Simulation summary

We ran rev-vdW-DF2 on a neutral Mo-on-Se antisite (site 5 of 7) in W₃MoSe₇Te in P3m1 (36-atom host supercell) and found that its mean radial shift ⟨Δr⟩ of the defect's first neighbours (negative if inward) is -0.161 angstrom and its largest atomic shift in the host crystal is 0.162 angstrom.